Simulation summary

According to MACE-MPA-0+D3(BJ) (machine-learned potential), Sn2TiS2Se4 [P-3m1] (+3% biaxial strain in the (0001) plane, other dimensions held) has a min. optical phonon freq. at Γ (imag. as negative) of -44.88 cm-1.

According to r2SCAN, intermetallic Ir4Ni [R-3m, #166] (-2% biaxial strain in the (0001) plane) (remark: without LO-TO splitting) has a highest phonon wavenumber at q = 0 (without LO–TO splitting) of 262 cm-1.

At the MACE-MPA-0 (machine-learned potential) level, NbHfSi2C4 [P3m1, #156] (remark: without LO-TO splitting) shows a highest phonon wavenumber at q = 0 (without LO–TO splitting) of 678 cm-1.

At the HSEsol level, WTaS2Se2 [P3m1, #156] shows a N(E) within ~0.2 eV of EF of 0.350 states/eV per atom.

At the HSE06 level, intermetallic Rh3Al5 [P4mm, #99] (remark: doubtful: it includes the strain energy of another functional's geometry) shows a formation enthalpy of -0.66 eV/atom.

According to r2SCAN, intermetallic YNiCuZn [R3m, #160] (remark: without LO-TO splitting) has a highest phonon wavenumber at q = 0 (without LO–TO splitting) of 244 cm-1.

At the PBEsol level, CaIn2O4 (calcium indate) [Cmcm, #63] (+1% biaxial strain in the (100) plane) shows an average volume per atom of 12.8 Å^3/atom.

According to r2SCAN, intermetallic Ca2PdNiZn [Imm2, #44] (+3% biaxial strain in the (001) plane) (remark: without LO-TO splitting) has a highest phonon wavenumber at q = 0 (without LO–TO splitting) of 199 cm-1.

According to r²SCAN+SOC, the yttrium lutetium zirconium phosphide Y3LuZr2P6 [Amm2, #38] has an average volume per atom of 20.9 Å^3/atom.

According to HSE06, SrZnIn2Sn [I4mm] (remark: doubtful: it includes the strain energy of another functional's geometry) has a formation enthalpy of -0.35 eV/atom.

According to PET-OMAD-S+D3(BJ) (machine-learned potential), In2GaAl3Sb6 [P-4m2] has a min. optical phonon freq. at Γ (imag. as negative) of 35.26 cm-1, an average lattice thermal conductivity at 300 K of 9.759 W m-1 K-1, an in-plane (⊥ c) lattice thermal conductivity at 300 K of 10.85 W m-1 K-1, a c-axis phonon thermal conductivity κph at T = 300 K of 7.587 W m-1 K-1 and an average κL at 300 K (isotopically pure) of 9.825 W m-1 K-1.

According to PBEsol, the cesium potassium chloride CsK4Cl5 [Immm, #71] (on the lattice of CsRb4Cl5) has an εs of 9.6.

According to optB86b-vdW, the yttrium scandium niobium oxide YScNb2O8 [P2, #3] has a formation enthalpy of -3.27 eV/atom.

At the HSE06+D3 level, SiH3I [Pmn2_1, #31] (on the lattice of SiH3Br) (remark: without LO-TO splitting) shows a highest phonon wavenumber at q = 0 (without LO–TO splitting) of 2272 cm-1.

At the HSE06 level, the iron scandium fluoride FeScF6 [R-3, #148] (remark: doubtful) shows an average volume per atom of 15.4 Å^3/atom.

At the r2SCAN level, intermetallic Ti4Mo [I4/m, #87] shows a product of resistivity and electron mean free path along the c direction of 5.391 10⁻¹⁶ Ω m².